DFT results

ordered Sc₀.₅Ga₀.₅N in P4/mmm, #123 (ε_biax = +1% in the (100) plane) was studied in PBEsol, where its strain energy per atom equals 2.732 meV atom⁻¹ and its ⟨σ∥⟩ (tension positive) equals 4.531 GPa. Li2Zn3Te4 in P-43m (+1.6% biaxial strain in the (111) plane) was studied in PBEsol, where its strain energy per atom equals 2.847 meV atom⁻¹ and its ⟨σ∥⟩ (tension positive) equals 1.102 GPa. MoV₂TaSe₆ in R3, #146 (ε_biax = +0.75% in the (0001) plane) was studied in SevenNet-0 (machine-learned potential), where its strain energy per atom equals 0.464 meV atom⁻¹ and its ⟨σ∥⟩ (tension positive) equals 0.487 GPa. Pb₆SeTe₅ in P3̄m1, #164 (ε_[112̄0] = -2%, uniaxial) was studied in PBEsol, where its strain energy per atom equals 2.019 meV atom⁻¹ and its tension-positive uniaxial stress equals -0.989 GPa. Sc2InN3 in Immm (+2.4% biaxial strain in the (001) plane) was studied in RPBE, where its strain energy per atom equals 16.20 meV atom⁻¹ and its ⟨σ∥⟩ (tension positive) equals 8.457 GPa. Within WC, GaInPAs in P3m1, #156 (sheared by +3.6% between the [11̄00] and [112̄0] axes) is found to have a strain energy per atom of 3.141 meV atom⁻¹ and a shearing stress of 1.184 GPa. Within rigid-ion Morse (force field), Ti₂SrBaO₆ in Pm, #6 (ε_biax = +2.4% in the (100) plane) (remark: doubtful) is found to have a strain energy per atom of 9.386 meV atom⁻¹ and a ⟨σ∥⟩ (tension positive) of 4.853 GPa. Within PBE, ZnCdMg₆O₈ in P4/mmm, #123 (under biaxial strain of +1.5% in the (001) plane, other dimensions fixed) is found to have a strain energy per atom of 4.419 meV atom⁻¹ and a ⟨σ∥⟩ (tension positive) of 4.694 GPa. 10H-ZnS (under biaxial strain of +3% in the (101̄0) plane, other dimensions fixed) was studied in SevenNet-0 (machine-learned potential), where its strain energy per atom equals 17.62 meV atom⁻¹ and its ⟨σ∥⟩ (tension positive) equals 4.368 GPa. Within PBE, ordered Mg₀.₅Zn₀.₅O in P3m1, #156 (ε_biax = +2% in the (0001) plane) is found to have a strain energy per atom of 5.715 meV atom⁻¹ and a ⟨σ∥⟩ (tension positive) of 3.692 GPa. SnRh₂ in Pnma, #62 (under uniaxial strain of +2% in the [010] direction, other dimensions fixed) was studied in PET-OMat-S (machine-learned potential), where its strain energy per atom equals 4.757 meV atom⁻¹ and its tension-positive uniaxial stress equals 4.659 GPa. Within PET-MAD-S 1.6 (machine-learned potential), Pb2AlNbO6 in P4/mmm (+2% uniaxial strain along [110]) is found to have a strain energy per atom of 3.812 meV atom⁻¹ and a tension-positive uniaxial stress of 4.975 GPa. HfZr3N4 in Cmmm (+1.12% shear strain between [100] and [001]) was studied in PET-OMat-S (machine-learned potential), where its strain energy per atom equals 0.899 meV atom⁻¹ and its shearing stress equals 2.120 GPa. ordered Sn₀.₅Ge₀.₅Te in R3̄m, #166 (ε_biax = +0.8% in the (0001) plane) was studied in LDA, where its strain energy per atom equals 1.038 meV atom⁻¹ and its ⟨σ∥⟩ (tension positive) equals 0.721 GPa. LaPdGa2 in Cmmm (-1% uniaxial strain along [001]) was studied in MACE-MPA-0 (machine-learned potential), where its strain energy per atom equals 0.419 meV atom⁻¹ and its tension-positive uniaxial stress equals -0.607 GPa. brookite TiO₂ in Pbca, #61 (ε_[010] = +3%, uniaxial) was studied in PET-OMAD-S+D3(BJ) (machine-learned potential), where its strain energy per atom equals 4.837 meV atom⁻¹ and its tension-positive uniaxial stress equals 5.202 GPa.